Calculations on non-crystalline Co₆₁B₂₃P₁₀Sc₆ with DFT-r2SCAN (remark: a learned potential made the glass; the density missed its lab check) yield a mean coordination by solid-angle shells of 11.515 and a mean bond length by solid-angle shells of 2.408 Å.

With DFT-r2SCAN, we obtain for non-crystalline Co₆₉Y₂₄B₇ (remark: a learned potential made the glass; the density missed its lab check) a mean coordination by solid-angle shells of 11.605 and a mean bond length by solid-angle shells of 2.715 Å.

With DFT-r2SCAN, we obtain for amorphous W56B26Mg18 (remark: a learned potential made the glass; the density missed its lab check) a mean coordination by solid-angle shells of 11.673 and a mean bond length by solid-angle shells of 2.716 Å.

Calculations on non-crystalline Fe₇₄Zr₁₇C₉ with DFT-r2SCAN (remark: a learned potential made the glass) yield a mean coordination by solid-angle shells of 11.860 and a mean bond length by solid-angle shells of 2.654 Å.

Calculations on Zr₅₁B₂₀Si₁₅P₁₄ glass with DFT-r2SCAN (remark: a learned potential made the glass; the density missed its lab check) yield a mean coordination by solid-angle shells of 10.383 and a mean bond length by solid-angle shells of 2.849 Å.

With DFT-r2SCAN, we obtain for non-crystalline Co₆₁Ga₁₅Zr₁₃Hf₁₁ (remark: a learned potential made the glass; the density missed its lab check) a mean coordination by solid-angle shells of 12.210 and a mean bond length by solid-angle shells of 2.693 Å.

Calculations on amorphous Zr29Y27Cu22Ti22 with DFT-r2SCAN (remark: a learned potential made the glass; the density missed its lab check) yield a mean coordination by solid-angle shells of 12.050 and a mean bond length by solid-angle shells of 3.126 Å.

With DFT-r2SCAN, we obtain for non-crystalline Ni₈₂P₁₁Zr₇ (remark: a learned potential made the glass; the density missed its lab check) a mean coordination by solid-angle shells of 11.953 and a mean bond length by solid-angle shells of 2.514 Å.

Calculations on non-crystalline Zr₂₉La₂₈Mg₂₈W₁₅ with DFT-r2SCAN (remark: a learned potential made the glass; the density missed its lab check) yield a mean coordination by solid-angle shells of 12.157 and a mean bond length by solid-angle shells of 3.326 Å.

With DFT-r2SCAN, we obtain for non-crystalline La₂₀W₈₀ (remark: a learned potential made the glass; the density missed its lab check) a mean coordination by solid-angle shells of 12.283 and a mean bond length by solid-angle shells of 3.046 Å.

With DFT-r2SCAN, we obtain for amorphous Ni77Y23 (remark: a learned potential made the glass; the density missed its lab check) a mean coordination by solid-angle shells of 11.547 and a mean bond length by solid-angle shells of 2.693 Å.

With DFT-r2SCAN, we obtain for non-crystalline Co₅₉B₃₅Sc₆ (remark: a learned potential made the glass; the density missed its lab check) a mean coordination by solid-angle shells of 11.500 and a mean bond length by solid-angle shells of 2.358 Å.